First-principles data

Cu substituting for Al at the coincidence interface of Al-terminated θ-CuAl2(001) with Ti(0001) (most stable site, one antisite atom per 1.08 nm², matched at 3:15 surface cells, rotated by 15°, Ti strained by 0.1% and -3.6%) was studied in r2SCAN (remark: an idealized interface, with no sites tried inside the Ti; the partner has distorted; may not be fully relaxed; the host has moments that may be an artifact; the interface was relaxed in a higher electronic state), where its d_min(Cu-Al) at the antisite atom equals 2.39 Å, its d_min(Cu-Ti) at the antisite atom equals 2.55 Å, its nearest-neighbour Cu-Cu distance of the antisite atom equals 2.55 Å, its AIM charge of the Cu antisite equals -1.45 e, its Hirshfeld local moment of the Cu antisite equals 0.02 μ_B and its volume of the Voronoi polyhedron around the Cu antisite atom equals 14.4 Å³.